Simulation summary

PBE+D3(BJ) gives a freestanding sheet of trigonal RhAsI in P3m1 (layer count 1) a ΔE$_{f}$ of -0.08 eV per atom.
revPBE gives In2ScGaO6 in R3 (remark: doubtful: it includes the strain energy of another functional's geometry) a ΔE$_{f}$ of -1.92 eV per atom.
GGA-PBE predicts that monoclinic Ni$_{4}$CoSi$_{10}$ in C2/m has a ΔE$_{f}$ of -0.39 eV per atom.
SevenNet-0 (machine-learned potential) predicts that orthorhombic ordered PbTe$_{0.25}$S$_{0.5}$Se$_{0.25}$ in Pmmm has a ΔE$_{f}$ of -0.48 eV per atom.